First-principles data

When the F interstitial adjacent to a C substitutional on O (F_i–C_O) in baddeleyite-type hafnium oxide (charge 0, spin 1/2, on the O site with 3 Hf at a mean 2.08 Å, about C1 symmetry, nucleus: F with 3 Hf at 2.17 to 2.45 Å and 1 O at 2.48 Å, part of the defect, 2.53 Å from the atom with the most spin) is calculated with PBEsol on HSE06 geometries (remark: a lower, rearranged state exists), the integrated spin magnetization in the atom's Voronoi volume is 0.031 electrons. We ran rev-vdW-DF2//r2SCAN+rVV10 on the etch step (*O)SiF3 + HF(g) + H2O(g) → *OH + H2O(g) + SiF4(g) (HF breaking the last Si-O back bond, with H2O as the proton's relay; once the site has reacted with 2 HF) on (101) face of low cristobalite (SiO2) bearing 4.9 F atoms per nm² (1.63 nm² surface cell) (remark: not checked against measurements) and found that its energy change on co-adsorbing the two unreacted molecules (negative means bound) is -1.06 eV, its ΔE (separated reactants → separated products) is -0.17 eV, its adsorbed product complex energy with respect to the isolated reactants is -1.04 eV and its energy cost of releasing both volatile products from the surface into the gas phase is 0.88 eV. We ran r2SCAN+rVV10 with its own Born charges and ε∞ on the rutile modification of TiO2 ((110) film clamped to the lattice of MoO2, space group Imma, the ideal rutile cell's axes a ≤ b, single domain at 0 K and fixed strain) (remark: this method missed its lab check; undoped rutile TiO2 comes out much too soft) and found that its static k-value in the a direction is 50.9, its εb(0) is 50.9 and its zero-frequency relative permittivity for E ∥ c is 83.0. When an O atom (neighbours In at 2.06 Å (which has 5 O), In at 2.16 Å (6 O), In at 2.19 Å (6 O), In at 2.32 Å (6 O)) in In-Ga-O in the amorphous phase (In:Ga at. ratio 3:1) (defect-free, melt-quenched sample 2, broadened by 1 eV, energy scale aligned to the experimental peak of ZnO) is calculated with r2SCAN with a full core hole (remark: such values missed their lab check; a learned potential made the glass), the leading-edge position of the O K-edge XAS at σ_abs = 0.25 Mb is 531.55 eV, the center of gravity of the O K-edge absorption from 528 to 548 eV is 538.59 eV, the photon energy of the 1st of 3 absorption maxima at the oxygen K edge is 533.4 eV, the O K-edge NEXAFS peak energy (2nd peak out of 3) is 538.0 eV and the hν at O K-edge XAS peak 3 of 3 is 540.3 eV. When the etch step *TiF2 + *O + HF(g) + HF(g) → *TiF2-F + *O-H + HF(g) (HF splitting its H-F bond over TiF2 and O, with a second HF as the proton's relay) on fluorinated anatase TiO2(101), with 5.2 terminal F and 5.2 bridging F per nm² (1.16 nm² surface cell) is calculated with transition-state theory on rev-vdW-DF2//r2SCAN+rVV10 (remark: not checked against measurements), the log10 of the forward rate constant (s⁻¹) at 25 °C, starting from the adsorbed reactant is -7.8, the log10 of the forward rate constant (s⁻¹) at 250 °C, starting from the adsorbed reactant is 0.2 and the log10 of the forward rate constant (s⁻¹) at 600 °C, starting from the adsorbed reactant is 4.3. When GaN (wurtzite), Zn content 6.25% and W content 2.08% of cation sites (cell and ions relaxed to zero stress, single Ga44Zn3WN48 SQS cell) is calculated with LDA (remark: not checked against measurements), the thickness coupling coefficient kt² is 1.7 %. We ran RPBE//rev-vdW-DF2 on the reaction Zr(N(CH3)2)2(Cp)* → Zr(N(CH3)2)(Cp)* + N(CH3)2* on Si-terminated ZrSi2(021) (axes c < a < b) (remark: the barrier may be far too high, as the path may not begin at the reactant's lowest pose; the top lies below the separated reactants or products) and found that its intrinsic activation energy of the surface step, from the adsorbed reactant is -0.01 eV. When the reaction NH2* + OctPO3H2 → C8H18O3P* + NH3 (OctPO3H2 = octylphosphonic acid) on amorphous Si3N4 film surface with NH2 and NH site densities of 4.3 and 4.3 nm⁻², respectively (2.33 nm² supercell) is calculated with optB88-vdW//r2SCAN+rVV10 (remark: not checked against measurements; its edge-sharing tetrahedra may be unusually reactive; one patch of a glass that a learned potential made; other bonds change too; the slab has a lower form), the reaction energy before product desorption, relative to the separated reactants is -2.27 eV, the ΔE_rxn (separated reactants → separated products) is -1.46 eV and the E_des of the gaseous product is 0.81 eV.